crystal	symmetry	theory	result
TaVSi4	P2	r2SCAN meta-GGA	C44 143 GPa; C55 161 GPa; C66 147 GPa; C15 -3.7 GPa; C25 2.2 GPa; C35 -1.3 GPa
MnFeSi2	P21	r2SCAN meta-GGA	C46 0.4 GPa
Ca5PdPt2	I4/mcm	r2SCAN meta-GGA	C11 76.7 GPa; C12 33.7 GPa; C13 35.2 GPa; C33 58.5 GPa; C44 17.7 GPa; C66 26.8 GPa
V2O5	P21/c	r²SCAN+rVV10	C46 -4.0 GPa
LaSeF	P-6m2	r2SCAN meta-GGA	C11 167 GPa; C12 88.2 GPa; C13 33.6 GPa; C33 142 GPa; C44 36.4 GPa
In4Se5S	C2/m	r²SCAN+rVV10	C44 23.5 GPa; C55 21.3 GPa; C66 24.1 GPa; C15 -3.3 GPa; C25 0.6 GPa; C35 -3.5 GPa
CsRb3Ag2As2	Pm	r²SCAN+rVV10	C44 15.9 GPa; C55 13.7 GPa; C66 9.5 GPa; C15 -5.0 GPa; C25 5.4 GPa; C35 1.9 GPa
Zr3NiN	Cmcm	r2SCAN meta-GGA	C11 310 GPa; C12 112 GPa; C13 102 GPa; C22 259 GPa; C23 99.0 GPa; C33 290 GPa
Ti3CoC	Cmcm	r2SCAN meta-GGA	C44 71.1 GPa; C55 94.3 GPa; C66 105 GPa
Ba3ZnGe2O8	P-3m1	r2SCAN meta-GGA	C11 152 GPa; C12 78.7 GPa; C13 43.1 GPa; C33 243 GPa; C44 31.9 GPa; C14 12.1 GPa
Y6NiS5	C2/m	r2SCAN meta-GGA	C11 151 GPa; C12 41.1 GPa; C13 55.6 GPa; C22 152 GPa; C23 55.2 GPa; C33 136 GPa
BaMgGeS4	Fdd2	r²SCAN+rVV10	C44 15.7 GPa; C55 23.3 GPa; C66 16.1 GPa
ZnScMo3O8	Cc	r²SCAN+U	C46 2.5 GPa
NdFeSi2	Cmcm	r2SCAN meta-GGA	C44 78.7 GPa; C55 84.2 GPa; C66 80.8 GPa
Ca3InN3	Cmcm	r2SCAN meta-GGA	C44 46.4 GPa; C55 43.1 GPa; C66 47.2 GPa
Sc6P2TeSe3	C2/m	r2SCAN meta-GGA	C46 -8.3 GPa
GdZn12	I4/mmm	r2SCAN meta-GGA	C11 202 GPa; C12 34.6 GPa; C13 56.6 GPa; C33 152 GPa; C44 64.6 GPa; C66 53.4 GPa
titanite-type NaTiO(PO4)	-	r2SCAN meta-GGA	C46 13.0 GPa
YbNiC2	Amm2	r2SCAN meta-GGA	C44 137 GPa; C55 79.1 GPa; C66 75.0 GPa
TaRh3Ga2	P4/mmm	r2SCAN meta-GGA	C11 387 GPa; C12 141 GPa; C13 171 GPa; C33 354 GPa; C44 118 GPa; C66 83.2 GPa
Mn2TiSe3	Pm	r²SCAN+rVV10	C44 20.2 GPa; C55 23.6 GPa; C66 20.6 GPa; C15 0.4 GPa; C25 3.1 GPa; C35 8.5 GPa
SrCa3Mn4O12	Pm	r²SCAN+U	C11 334 GPa; C12 133 GPa; C13 120 GPa; C22 336 GPa; C23 111 GPa; C33 325 GPa
BaHfBi2	R-3m	r²SCAN+rVV10	C11 83.4 GPa; C12 25.1 GPa; C13 39.2 GPa; C33 84.7 GPa; C44 42.7 GPa; C14 19.9 GPa
C8H13N3O5	P21	r²SCAN+rVV10	C46 -0.4 GPa